First-principles data

With LDA, we obtain for SrZrO3 crystallized in a perovskite lattice ((001) epilayer, 0% equibiaxial strain, Pnma, pseudocubic axes chosen so that a ≤ b) (remark: the same calculation in r2SCAN+rVV10 missed its lab check; r2SCAN+rVV10 missed a lab check of how strain shifts anatase's soft mode) a soft-mode frequency along the a axis of 153 cm^-1, a frequency of the soft mode polarized along b of 113 cm^-1, a soft phonon frequency for polarization along c of 194 cm^-1, a relative weight of the soft mode in the phonon part of the permittivity (E ∥ a) of 0.16, a Δε_soft/ε_ion along b of 0.29 and a fractional soft-mode contribution to ε_ion along c of 0.21. With r²SCAN+rVV10, we obtain for rutile TiO2 with 1 Gd for Ti and 1 interstitial H in 8 formula units (lowest arrangement found, stress-free, space group P1, the ideal rutile cell's axes a ≤ b) (remark: this method missed its lab check; the cell is polar, so this may be a frozen ferroelectric's response; undoped rutile TiO2 comes out much too soft) a soft-mode frequency along the a axis of 189 cm^-1, a frequency of the soft mode polarized along b of 189 cm^-1, a soft phonon frequency for polarization along c of 112 cm^-1, a relative weight of the soft mode in the phonon part of the permittivity (E ∥ a) of 0.29, a Δε_soft/ε_ion along b of 0.28 and a fractional soft-mode contribution to ε_ion along c of 0.30. With LDA, we obtain for oxygen-deficient Al-doped rutile TiO2 (2 Ti-site Al and 1 O vacancy in 8 f.u.) (film orientation: (101), biaxial strain: -2%, space group: P1, configuration: lowest in energy found, axes: ideal rutile cell) (remark: the same calculation in r2SCAN+rVV10 missed its lab check; r2SCAN+rVV10 missed a lab check of how strain shifts anatase's soft mode; undoped rutile TiO2 comes out much too soft) a soft-mode frequency along the a axis of 155 cm^-1, a frequency of the soft mode polarized along b of 114 cm^-1, a soft phonon frequency for polarization along c of 155 cm^-1, a relative weight of the soft mode in the phonon part of the permittivity (E ∥ a) of 0.09, a Δε_soft/ε_ion along b of 0.10 and a fractional soft-mode contribution to ε_ion along c of 0.52. Calculations on a (110) superlattice of rutile TiO2 and HfO2 (2 and 1 cation planes in turn, stress-free, space group P-1, the ideal rutile cell's axes a ≤ b) with r²SCAN+rVV10 (remark: this method missed its lab check; the rutile cell can't hold a distortion that may lower it; undoped rutile TiO2 comes out much too soft) yield a soft-mode frequency along the a axis of 172 cm^-1, a frequency of the soft mode polarized along b of 172 cm^-1, a soft phonon frequency for polarization along c of 63 cm^-1, a relative weight of the soft mode in the phonon part of the permittivity (E ∥ a) of 0.47, a Δε_soft/ε_ion along b of 0.57 and a fractional soft-mode contribution to ε_ion along c of 0.19. With LDA, we obtain for anatase-phase TiO2 in which hafnium replaces 1 of the titanium atoms in 8 formula units (0% biaxially strained (101) film, P-42m structure, axes as in the parent anatase cell) (remark: the same calculation in r2SCAN+rVV10 missed its lab check; r2SCAN+rVV10 missed a lab check of how strain shifts anatase's soft mode) a soft-mode frequency along the a axis of 109 cm^-1, a frequency of the soft mode polarized along b of 110 cm^-1, a soft phonon frequency for polarization along c of 309 cm^-1, a relative weight of the soft mode in the phonon part of the permittivity (E ∥ a) of 0.19, a Δε_soft/ε_ion along b of 0.19 and a fractional soft-mode contribution to ε_ion along c of 0.39. With r²SCAN+rVV10, we obtain for a (001) superlattice of rutile TiO2 and SiO2 (3 and 3 cation planes in turn, stress-free, space group Amm2, the ideal rutile cell's axes a ≤ b) (remark: this method missed its lab check; the cell is polar, so this may be a frozen ferroelectric's response; undoped rutile TiO2 comes out much too soft) a soft-mode frequency along the a axis of 147 cm^-1, a frequency of the soft mode polarized along b of 147 cm^-1, a soft phonon frequency for polarization along c of 337 cm^-1, a relative weight of the soft mode in the phonon part of the permittivity (E ∥ a) of 0.21, a Δε_soft/ε_ion along b of 0.21 and a fractional soft-mode contribution to ε_ion along c of 0.21. With PBEsol, we obtain for rutile TiO2 with 1 Ba for Ti and 2 interstitial H in 8 formula units (lowest arrangement found, stress-free, space group Cm, the ideal rutile cell's axes a ≤ b) (remark: the same calculation in r2SCAN+rVV10 missed its lab check; the rutile cell is partly reconstructed; undoped rutile TiO2 comes out much too soft) a soft-mode frequency along the a axis of 204 cm^-1, a frequency of the soft mode polarized along b of 91 cm^-1, a soft phonon frequency for polarization along c of 153 cm^-1, a relative weight of the soft mode in the phonon part of the permittivity (E ∥ a) of 0.11, a Δε_soft/ε_ion along b of 0.11 and a fractional soft-mode contribution to ε_ion along c of 0.13. With PBEsol, we obtain for anatase TiO2 ((001) film at -1% biaxial strain, space group I41/amd, the ideal anatase cell's axes a ≤ b) (remark: the same calculation in r2SCAN+rVV10 missed its lab check; r2SCAN+rVV10 missed a lab check of how strain shifts anatase's soft mode) a soft-mode frequency along the a axis of 243 cm^-1, a frequency of the soft mode polarized along b of 243 cm^-1, a soft phonon frequency for polarization along c of 322 cm^-1, a relative weight of the soft mode in the phonon part of the permittivity (E ∥ a) of 0.73, a Δε_soft/ε_ion along b of 0.73 and a fractional soft-mode contribution to ε_ion along c of 1.